Computed values

At the r2SCAN level, Al1 Ga1 Li1 Sb1 Si1(10-11) surface (R3m) shows a γ_surf of 0.78 J/m^2.
At the r2SCAN level, Fe4 O7 Sr1(0001) surface (P-31c) shows a γ_surf of 1.09 J/m^2.
At the r2SCAN+rVV10 level, Ag1 In1 Se4 Si1(001) surface (I-4) (remark: may be polar) shows a γ_surf of 0.56 J/m^2.
At the r2SCAN level, Al19 Fe7 Ga5(10-11) surface (R-3) (no spin) shows a γ_surf of 1.47 J/m^2.
According to r2SCAN+rVV10, Ga1 S4 Sb1(112) surface (I-4) (remark: perhaps lowered by a distortion) has a γ_surf of 0.44 J/m^2.
According to r2SCAN, Al6 O12 Te1(102) surface (P-1) has a γ_surf of 1.32 J/m^2.
At the r2SCAN+rVV10 level, Mo1 W5(110) surface (Cmmm) shows a γ_surf of 4.17 J/m^2.
As measured, Ta (bcc, Im-3m) has a mean surface energy of 2.8 J/m². At the r2SCAN level, the (100) surface of β-Ta (P42/mnm) shows a γ_surf of 2.85 J/m^2.
According to r2SCAN, wolframite-type MgMoO4(111) surface has a γ_surf of 0.76 J/m^2.
At the r2SCAN level, the (210) surface of AuO2 (P42/mnm) shows a γ_surf of 0.83 J/m^2.
According to r2SCAN, C1 Nb3(210) surface (Pmmn) has a γ_surf of 2.69 J/m^2.
At the r2SCAN level, double perovskite Sr2MgTeO6(112) surface (I4/m) shows a γ_surf of 1.43 J/m^2.